Calculated properties

Sr4InN (space group Cmcm)
functional: r²SCAN+rVV10
formation energy: -0.57 eV/atom

ThY₃K₄S₈ (space group R3̄m)
functional: r²SCAN+rVV10
mean Bader charge (K): 0.79 e
mean Bader charge (Y): 1.98 e
mean Bader charge (Th): 2.27 e
mean Bader charge (S): -1.42 e

K₃Sb₂ (space group C2/c)
functional: r²SCAN+rVV10
formation energy: -0.54 eV/atom

Sc5Rh6In (space group Cmmm)
functional: r2SCAN meta-GGA
remark: metallic, and in good metals electrons carry most of the heat
bulk over shear modulus: 2.30
longitudinal sound speed: 5.52 km/s
transverse sound speed: 2.89 km/s
mean sound speed: 3.24 km/s
Debye temperature: 379 K
minimum lattice thermal conductivity: 0.97 W/(m K)